Simulation summary

binary-encounter-Bethe (BEB) theory on G0W0 levels//ωB97X-D3(BJ) predicts that gaseous c-Si6H12 (name: cyclohexasilane) (remark: not checked against measurements) has an electron kinetic energy at the ionisation cross-section peak (E_peak) of 55 eV.
rev-vdW-DF2 gives the reaction Mo(C6H6)(CO)3* + O* → Mo(cyclo[CCHCHCHCHCH])(CO)3* + OH* on Mo(110) precovered with 9.1 O per nm² (1.75 nm² cell) (remark: the barrier may be far too high, as the path may not begin at the reactant's lowest pose) a TS C···H distance (bond cleavage) of 1.51 Å, a H···O distance in the TS geometry (bond making) of 1.22 Å, a magnitude of the imaginary vibrational wavenumber at the saddle point, slab kept rigid of 1467 cm^-1, a net Bader charge of the adsorbate at the transition state of -2.60 e and a zero-point energy correction to the forward activation energy of -0.17 eV.
HSE06-D3(BJ) on r2SCAN+rVV10 geometries predicts that a bilayer of SnSSe (Se-Sn-S from the bottom) on GaSe in AbbA AbC stacking (sites lettered from the bottom, anions in capitals, strained to a common lattice) (remark: not checked against measurements; sensitive to the layer spacing, which this method didn't relax) has a ΔE relative to the AbbA BcA configuration of 109.51 meV per unit cell.
binary-encounter-Bethe (BEB) theory on Hartree-Fock orbitals with an ωB97M-V threshold gives gaseous Y(NH2)(NMe2)2 (name: amidobis(dimethylamido)yttrium) (remark: not checked against measurements) a total ionisation cross section σ_ion for 50 eV electrons of 21.7 Å², a total ionisation cross section σ_ion for 70 eV electrons of 23.0 Å², a total ionisation cross section σ_ion for 100 eV electrons of 22.4 Å², a total ionisation cross section σ_ion for 200 eV electrons of 17.9 Å², a total ionisation cross section σ_ion for 500 eV electrons of 10.5 Å² and a total ionisation cross section σ_ion for 1000 eV electrons of 6.36 Å².